[r2SCAN+U (on a learned potential's structures, which DFT didn't relax again where its forces were small, with any size correction from that potential's own relaxations)] elpasolite FeNaRb2F6: migration barrier for F by vacancies along the easiest path = 1.088 eV